First-principles data

amorphous InGaZnO<sub>4</sub> quenched at 270 K/ps, O atom (neighbours Zn at 1.92 Å (which has 4 O), Ga at 1.99 Å (5 O), In at 2.05 Å (4 O), Zn at 2.14 Å (5 O); 1.76 Å from the defect) at an O vacancy (charge +2; the missing O was bonded to 2 In and 2 Zn; nearest metals Zn at 1.6 Å, Zn at 1.9 Å, In at 2.5 Å, In at 2.6 Å and Ga at 3.0 Å)
functional: r2SCAN meta-GGA
remark: such values missed their lab check; a learned potential made the glass; includes a lasting rearrangement of the glass
C_Q(¹⁷O): -2.42 MHz
η<sub>Q</sub>: 0.40